DFT results

PBEsol run on trigonal Rh₂Pt₇ in P3̄1m, No. 162 finished: average DOS within approximately ±0.4 eV of the Fermi level = 1.560 states/eV per atom
HSE06 run on γ-Nb₄N₃ in I4/mmm, No. 139, niobium-site iridium (5-fold site), substitution level 1/20 finished: average DOS within approximately ±0.4 eV of the Fermi level = 0.338 states/eV per atom
PBEsol run on cubic Ti₂C, neutral native carbon interstitial, 24-site supercell finished: average DOS within approximately ±0.4 eV of the Fermi level = 0.518 states/eV per atom
r2SCAN+rVV10 run on trigonal Sc₃NiGa₃Ge₂ in P31m, No. 157, germanium-site lead, substitution level 1/6 finished: average DOS within approximately ±0.4 eV of the Fermi level = 0.462 states/eV per atom
r2SCAN+D3(BJ) run on trigonal Mg₂Pd₃Sb in P3̄m1, No. 164, (112̄0) slab, film 6.8 angstroms in thickness finished: work function = 4.36 eV
LDA run on KCl2 in C2/m, (001) surface, 8.8 Å film finished: electron affinity (EA) = 4.53 eV
HSE06 run on monoclinic Ru₂Co₂NiSi₁₀ in C2/m, No. 12 finished: theoretical bandgap energy = 0.00 eV
LDA run on monoclinic In₅As₃S₃ in Pm, No. 6, neutral arsenic vacancy (site 2 of 2), relative to the pure elements, supercell of 33 atoms (remark: doubtful: it includes the strain energy of another functional's geometry) finished: formation energy E_f = 2.53 eV
PBEsol run on monoclinic FePdSb₄ in P2₁/c, No. 14 finished: average volume per atom = 21.2 Å^3/atom
AM05 run on monoclinic PtSeTe in P2₁/m, No. 11, (010) slab, film 5.9 angstroms in thickness finished: theoretical bandgap energy = 0.00 eV
PBEsol run on tetragonal Hf₄CoAg in P4/mmm, No. 123, silver-site cadmium, substitution level 1/4 finished: average DOS within approximately ±0.4 eV of the Fermi level = 0.725 states/eV per atom, total magnetization of the cell = 0.000 Bohr magnetons, largest local magnetic moment (spin contribution) = 0.000 Bohr magnetons
r²SCAN run on tetragonal CdSiP₂ in I4̄2d, No. 122 finished: bulk modulus K = 84 GPa; vs measured: bulk modulus 97 GPa (chalcopyrite)
r²SCAN run on HfZr3Nb in P-1, (010) surface, 14.0 Å film finished: mean NN distance = 2.864 Å, height difference between the highest and lowest nuclei in the film = 13.49 Å, shortest interatomic contact = 2.759 Å
r2SCAN+rVV10 run on trigonal TiNb₃C₂As₂ in P3m1, No. 156, titanium-site silver, substitution level 1/4 finished: average DOS within approximately ±0.4 eV of the Fermi level = 0.311 states/eV per atom
r²SCAN run on orthorhombic PbB₄O₇ in Pmn2₁, No. 31, lead-site gallium, substitution level 1/4 finished: substitution energy = 1.64 eV
PBEsol run on Ti7Nb3, (100) film, about 13 Å thick (on the ordered crystal's own axes) finished: work function = 3.82 eV
PBEsol run on Ti4MoCu3 in P4/mmm, neutral Cu-on-Mo antisite, 32-atom cell, from the pure elements finished: formation energy E_f = 0.18 eV
MACE-MPA-0 (machine-learned potential) run on tetragonal Zr₂InAl in I4/mmm, No. 139, aluminum-site cadmium, substitution level 1/8 finished: substitution energy = 0.44 eV
PBEsol run on hexagonal Hf₂N₂Se in P6₃/mmc, No. 194 finished: orientationally averaged effective hole mass (harmonic average) = 0.394 m_e, Hill shear modulus = 77.31 GPa, Hill-averaged Young's modulus = 201.3 GPa, elastic constant C11 = 280.7 GPa, elastic constant C12 = 152.7 GPa
r²SCAN run on trigonal TaGe₂ in P3₂12, No. 153, germanium-site cobalt, substitution level 1/18 finished: a = 4.941 Å, cell parameter along the c axis = 6.770 Å, ⟨d_NN⟩ (dopant site, 10-fold coordination) = 2.722 Å, volume change per atom = -0.773 %
HSE06 run on Pd2Si in P31m, Mg substituting for Pd (4-fold site), 1 in 18 finished: average DOS within approximately ±0.4 eV of the Fermi level = 0.127 states/eV per atom
r²SCAN run on triclinic LiAgIn₄Se₆I₂ in P1, No. 1 (remark: doubtful) finished: orientationally averaged effective hole mass (harmonic average) = 0.529 m_e
LDA run on tetragonal Hg₅SeTe₄ in I4̄, No. 82, (100) slab, film 5.1 angstroms in thickness (remark: doubtful: it includes the strain energy of another functional's geometry) finished: E_surf = 0.37 J/m^2
r2SCAN+rVV10 run on monoclinic NiV₂O₆ in C2/c, No. 15, (001) slab, film 5.3 angstroms in thickness finished: largest local magnetic moment (spin contribution) = 1.644 Bohr magnetons